First-principles data

gas-phase reaction SnCl₂ + (CH₃)₃CNH₂ → Sn((CH₃)₃CNH)Cl + HCl; ωB97X-D3(BJ); length of the reacting Sn–Cl bond in the first reactant: 2.35 angstrom; Mayer bond order of the reacting Sn-Cl bond in the first reactant: 1.01; atomic charge of Sn in the first reactant from Hirshfeld population analysis: 0.49 e; separation between the H and N atoms of the second reactant's reacting bond: 1.02 angstrom; Mayer bond index for the H-N bond that reacts in the second reactant: 0.99